| formula | symmetry | method | energy of formation [eV per atom] |
|---|---|---|---|
| actinium oxyfluoride | R-3m, no. 166 | DFT (r2SCAN) | -4.13 |